Calculated properties

According to PBEsol ΔSCF on r2SCAN+rVV10 geometries, a surface Rh atom (bonded to 9 Rh, and to F of the adsorbate; level with the adsorbate-free surface's top heavy atom; one of 6 alike) beside reacted F2 (split into 2 × F (on Rh)) on adsorbate-free Rh (111) facet (surface coverage 1.01 nm⁻²) (remark: its lab check passed, but had no case like this; other products may be lower) has a Rh 3d5/2 binding energy (referenced to the Fermi level, calibrated to one measured line) of 306.84 eV and a Rh 3d5/2 core-level shift with respect to the substrate line of -0.37 eV.